DFT results

LaCu8Zn4 (I4/mmm)
functional: DFT (r2SCAN)
free-carrier plasma frequency: 4.98 eV
√⟨v_F²⟩: 5.61 ×10⁵ m/s
ρ0 × λ: 12.2 ×10⁻¹⁶ Ω m²
minimum plasma energy ħω_p: 4.52 eV
Drude plasma energy (maximum over directions): 5.20 eV
ρλ along the most favorable axis: 11.4 ×10⁻¹⁶ Ω m²

Na3Sc3HfO8 (R-3m)
functional: DFT (r2SCAN)
electron effective mass m*: 1.20 mₑ